DFT results

Ba1 Ge2 In1 Pd1 (space group I4mm) | r²SCAN | Ba 5p orbital occupancy per atom: 5.9 | centre of gravity of the occupied Ba 5p states with respect to the Fermi energy: -13.47 eV | Pd 4d orbital occupancy per atom: 9.3 | centre of gravity of the occupied Pd 4d states with respect to the Fermi energy: -3.39 eV | In 5s orbital occupancy per atom: 1.3 | centre of gravity of the occupied In 5s states with respect to the Fermi energy: -5.28 eV
Al1 Sr1 Zn1 (space group C2/m) | r²SCAN | Zn 3d orbital occupancy per atom: 10 | centre of gravity of the occupied Zn 3d states with respect to the Fermi energy: -7.22 eV | Al 3p orbital occupancy per atom: 3.1 | centre of gravity of the occupied Al 3p states with respect to the Fermi energy: -1.88 eV
Hf3Co2Ga4 (space group P-6) | r²SCAN | Ga 4p orbital occupancy per atom: 2.4 | centre of gravity of the occupied Ga 4p states with respect to the Fermi energy: -3.30 eV
Ge1 Ir1 O4 (space group Cmmm) | r²SCAN | O 2p orbital occupancy per atom: 4.9 | centre of gravity of the occupied O 2p states with respect to the Fermi energy: -5.02 eV
Ca2 Pt5 Si2 (space group P4/mmm) | r²SCAN | Pt 5d orbital occupancy per atom: 9.1 | centre of gravity of the occupied Pt 5d states with respect to the Fermi energy: -3.52 eV | Si 3p orbital occupancy per atom: 3.0 | centre of gravity of the occupied Si 3p states with respect to the Fermi energy: -4.45 eV
In2 Pd6 Sb1 (space group P-62m) | r²SCAN | Pd 4d orbital occupancy per atom: 9.4 | centre of gravity of the occupied Pd 4d states with respect to the Fermi energy: -2.72 eV | In 5s orbital occupancy per atom: 1.1 | centre of gravity of the occupied In 5s states with respect to the Fermi energy: -6.06 eV | In 5p orbital occupancy per atom: 2.0 | centre of gravity of the occupied In 5p states with respect to the Fermi energy: -3.27 eV
Ni1 O6 Rh1 Y2 (space group P2₁/c) | r²SCAN+U | Y 4d orbital occupancy per atom: 1.2 | centre of gravity of the occupied Y 4d states with respect to the Fermi energy: -3.90 eV | Ni 3d orbital occupancy per atom: 8.2 | centre of gravity of the occupied Ni 3d states with respect to the Fermi energy: -3.39 eV | Rh 4d orbital occupancy per atom: 7.0 | centre of gravity of the occupied Rh 4d states with respect to the Fermi energy: -3.34 eV
Ba1 Fe1 I4 (space group I4₁22) | r²SCAN+U+rVV10 | Ba 5p orbital occupancy per atom: 6.0 | barium 5p band centre (filled states only, valence band top at zero): -12.45 eV | Fe 3d orbital occupancy per atom: 6.3 | iron 3d band centre (filled states only, valence band top at zero): -3.83 eV | I 5p orbital occupancy per atom: 5.6 | iodine 5p band centre (filled states only, valence band top at zero): -1.33 eV
B1 Ba2 In1 Pd6 (space group R-3m) | r²SCAN | In 5p orbital occupancy per atom: 2.3 | centre of gravity of the occupied In 5p states with respect to the Fermi energy: -2.51 eV | B 2p orbital occupancy per atom: 2.5 | centre of gravity of the occupied B 2p states with respect to the Fermi energy: -4.17 eV
In5 La4 Pt2 (space group P2/m) | r²SCAN | In 5s orbital occupancy per atom: 1.2 | centre of gravity of the occupied In 5s states with respect to the Fermi energy: -5.30 eV | In 5p orbital occupancy per atom: 1.9 | centre of gravity of the occupied In 5p states with respect to the Fermi energy: -2.01 eV
Fe3 Ge2 Sc1 (space group P6/mmm) | r²SCAN | Ge 4p orbital occupancy per atom: 3.2 | centre of gravity of the occupied Ge 4p states with respect to the Fermi energy: -4.11 eV
RbCuHfTeS2 (space group Cmcm) | r²SCAN+rVV10 | Rb 4p orbital occupancy per atom: 6.0 | rubidium 4p band centre (filled states only, valence band top at zero): -12.44 eV | Cu 3d orbital occupancy per atom: 9.7 | copper 3d band centre (filled states only, valence band top at zero): -3.34 eV | Hf 5d orbital occupancy per atom: 2.7 | Te 5s orbital occupancy per atom: 1.8
Ca1 La1 Pt4 (space group F-43m) | r²SCAN | La 5d orbital occupancy per atom: 2.4 | centre of gravity of the occupied La 5d states with respect to the Fermi energy: -3.16 eV | La 4f orbital occupancy per atom: 0.2 | centre of gravity of the occupied La 4f states with respect to the Fermi energy: -2.52 eV | Pt 5d orbital occupancy per atom: 9.0 | centre of gravity of the occupied Pt 5d states with respect to the Fermi energy: -3.37 eV
Ca3 Se8 Y4 (space group C2/m) | r²SCAN+rVV10 | Y 4d orbital occupancy per atom: 2.0 | Se 4p orbital occupancy per atom: 4.9 | centre of gravity of the occupied Se 4p states with respect to the Fermi energy: -4.31 eV
C3H10Cl2N2Pd (space group Pbcm) | r²SCAN+rVV10 | C 2p orbital occupancy per atom: 2.9 | carbon 2p band centre (filled states only, valence band top at zero): -5.68 eV | Cl 3p orbital occupancy per atom: 5.5 | chlorine 3p band centre (filled states only, valence band top at zero): -2.70 eV
Ba5SiBi2 (space group Pnma) | r²SCAN+rVV10 | Bi 6p orbital occupancy per atom: 4.9 | bismuth 6p band centre (filled states only, valence band top at zero): -1.10 eV
Al4 Ir1 Ni2 Pd1 (space group R-3m) | r²SCAN | Al 3p orbital occupancy per atom: 2.3 | centre of gravity of the occupied Al 3p states with respect to the Fermi energy: -4.69 eV
Cr2 Mn1 Se6 (space group C2/m) | r²SCAN+rVV10 | Mn 3d orbital occupancy per atom: 5.3 | centre of gravity of the occupied Mn 3d states with respect to the Fermi energy: -3.30 eV | Cr 3d orbital occupancy per atom: 4.8 | centre of gravity of the occupied Cr 3d states with respect to the Fermi energy: -2.04 eV | Se 4p orbital occupancy per atom: 4.4 | centre of gravity of the occupied Se 4p states with respect to the Fermi energy: -2.81 eV
KH2PO4 (space group P-1) | r²SCAN | O 2p orbital occupancy per atom: 5.1 | oxygen 2p band centre (filled states only, valence band top at zero): -2.80 eV
Ge1 Yb2 (space group Pnma) | r²SCAN | Ge 4p orbital occupancy per atom: 3.1 | centre of gravity of the occupied Ge 4p states with respect to the Fermi energy: -2.17 eV
LaIr2Si (space group I41/amd) | r²SCAN | La 5d orbital occupancy per atom: 2.1 | centre of gravity of the occupied La 5d states with respect to the Fermi energy: -3.00 eV | La 4f orbital occupancy per atom: 0.2 | centre of gravity of the occupied La 4f states with respect to the Fermi energy: -2.08 eV | Ir 5d orbital occupancy per atom: 8.1 | centre of gravity of the occupied Ir 5d states with respect to the Fermi energy: -3.00 eV
Ga1 Y1 Zn1 (space group P6₃/mmc) | r²SCAN | Y 4d orbital occupancy per atom: 2.2 | centre of gravity of the occupied Y 4d states with respect to the Fermi energy: -2.19 eV | Zn 3d orbital occupancy per atom: 9.9 | centre of gravity of the occupied Zn 3d states with respect to the Fermi energy: -7.52 eV | Ga 4s orbital occupancy per atom: 1.3 | centre of gravity of the occupied Ga 4s states with respect to the Fermi energy: -6.68 eV
NaV2AsO8 (space group C2/m) | r²SCAN | V 3d orbital occupancy per atom: 2.9 | vanadium 3d band centre (filled states only, valence band top at zero): -3.13 eV | As 4s orbital occupancy per atom: 0.6 | arsenic 4s band centre (filled states only, valence band top at zero): -9.45 eV | As 4p orbital occupancy per atom: 1.1 | arsenic 4p band centre (filled states only, valence band top at zero): -5.85 eV
Ag1 Ca2 Ga4 Pt3 (space group P-4m2) | r²SCAN | Ga 4p orbital occupancy per atom: 2.4 | centre of gravity of the occupied Ga 4p states with respect to the Fermi energy: -3.33 eV